First-principles data

WMoSiGe3 [Cm] by MACE-MPA-0 (machine-learned potential) → enthalpy of formation -0.13 eV per atom
Co3Ni2ZnSi9 (cobalt nickel zinc silicide) [C2], intermediate pair by r²SCAN → density of states N(E) averaged over approximately EF ± 0.4 eV 0.321 states/eV per atom
Pd2Ni6N (palladium nickel nitride), (111) surface slab, approximately 8 Å thick, indexed in the ordered unit cell, with Cu on the outermost Ni sites by rVV10 → work function φ 5.23 eV
AgZnInSe3 (silver zinc indium selenide) [Cm], (010) surface, t_film = 4.1 Å by r²SCAN → surface energy γ 0.30 J m⁻²
Ba2WAlO6 (barium tungsten aluminum oxide) [Fm-3m], zinc-for-aluminum substitution, substitution level 1/4 by LDA → density of states N(E) averaged over approximately EF ± 0.4 eV 0.398 states/eV per atom
Ti2MnPt2CuAl2 [P-4m2], Ge substituting for Al, 1 in 8 by r2SCAN+SOC (remark: doubtful: it includes the strain energy of another functional's geometry) → substitution energy E_sub 1.45 eV
TaNb3Ru4 intermetallic [P4/mmm], (110) surface, t_film = 10.7 Å by GGA-PBEsol → surface energy γ 2.56 J m⁻²
HfZr3N4 [P4/mmm], (110) surface, 9.1 Å film by GGA-PBEsol → surface energy γ 1.67 J m⁻²
Rb3RhF6 (rubidium rhodium fluoride) [P-1] by DD-RSH-CAM → calculated largest gap near EF 9.701 eV, calculated energy separation between the highest filled and lowest empty states 9.701 eV
MgCdZnSe3 (magnesium cadmium zinc selenide) [P3m1], phosphorus-for-selenium substitution (next to 1 Cd and 3 Mg), substitution level 1/12 by HSE06 → calculated largest gap near EF 1.761 eV, calculated energy separation between the highest filled and lowest empty states 0.000 eV, max. atomic spin moment ms 0.253 μB
Ta2ReS5Se [Cm], 2D form, layer number N = 1 by r2SCAN+D3(BJ) → enthalpy of formation -1.02 eV per atom
Y2Al intermetallic [Pnma] by mBEEF (remark: doubtful: it includes the strain energy of another functional's geometry) → enthalpy of formation -0.35 eV per atom
La2Pd2SiAs(11-20) surface [P-6m2], t_film = 6.4 Å by GGA-PBEsol → surface energy γ 1.39 J m⁻²
Zr4AuGa intermetallic [P4/mcc], (101) surface, t_film = 4.2 Å by GGA-PBEsol → work function φ 3.83 eV
HfTaSnSe6 [Cm] by rVV10 → density of states N(E) averaged over approximately EF ± 0.4 eV 0.311 states/eV per atom
TaNb7N8 (tantalum niobium nitride) [P-6m2] by r²SCAN → mean atomic volume 10.6 A^3/atom
Pd3Pt2NiGe3 (palladium platinum nickel germanide) [Pm], iridium-for-platinum substitution (4-fold site), substitution level 1/8 by AM05 (remark: doubtful: it includes the strain energy of another functional's geometry) → substitution energy E_sub 0.65 eV
Ga3AlN3As [Pm], tin-for-gallium substitution (site 4 of 6), substitution level 1/12 by LDA (remark: doubtful: it includes the strain energy of another functional's geometry) → substitution energy E_sub 1.21 eV
Ag2HgSiSe4(100) surface [I-42m], t_film = 14.6 Å by HSE06 → surface energy γ 0.37 J m⁻²
MgScMoO4 (magnesium scandium molybdenum oxide) [Imma] by r²SCAN → lattice parameter along the a axis 5.626 Å, b-axis length 6.373 Å, lattice constant c 8.892 Å
BaCuZnAl intermetallic [R3m], neutral hydrogen interstitial, 32 atoms per supercell by optB88-vdW → density of states N(E) averaged over approximately EF ± 0.4 eV 0.501 states/eV per atom
CsTlTeSe2(010) surface [C2/m], t_film = 8.1 Å by HISS (remark: doubtful: it includes the strain energy of another functional's geometry) → surface energy γ 0.24 J m⁻²
MnSnS4 (manganese tin sulfide), 2D form by LDA (remark: doubtful: the moment doesn't fit the electron count, so bands are partly filled on this k-mesh) → max. atomic spin moment ms 3.124 μB
FeRh5Ga4 intermetallic [P4/mmm], (101) surface, t_film = 11.7 Å by GGA-PBEsol → surface energy γ 2.33 J m⁻²
LaRuGe (lanthanum ruthenium germanide) [P4/nmm], (100) surface, t_film = 17.2 Å by GGA-PBEsol → density of states N(E) averaged over approximately EF ± 0.2 eV 0.868 states/eV per atom
Ca4Zn2N2BiSb [I4/mmm] by TM → mean atomic volume 20.1 A^3/atom
Ag3HfF7 (silver hafnium fluoride) [Cm] by SevenNet-l3i5 (machine-learned potential) → Voigt–Reuss–Hill shear modulus 6.48 GPa, Hill Young's modulus EH 17.93 GPa, isotropic Poisson ratio (VRH) 0.383
RhPt4Al5 intermetallic [P4/m], (101) surface, t_film = 5.6 Å by r2SCAN+SOC → density of states N(E) averaged over approximately EF ± 0.2 eV 0.368 states/eV per atom
AuAg4Al intermetallic [Cmmm], (010) surface, t_film = 12.5 Å by r2SCAN+SOC → density of states N(E) averaged over approximately EF ± 0.2 eV 0.305 states/eV per atom
ScClI2 [C2/m], 2D form, 2 layers thick by rVV10 → cleavage energy Ecl 0.22 J m⁻²
LaCuO3 (lanthanum copper oxide) [Ama2] by GGA-PBEsol → lowest q = 0 optical phonon frequency ν_opt (minus sign if imaginary) 108.8 cm^-1
Cu7Al [Fm-3m], neutral Cu vacancy (next to 2 Al and 10 Cu), 32-atom cell by r²SCAN → average outward breathing displacement of the defect's nearest neighbours -0.026 Å, maximum atomic displacement in the host lattice 0.062 Å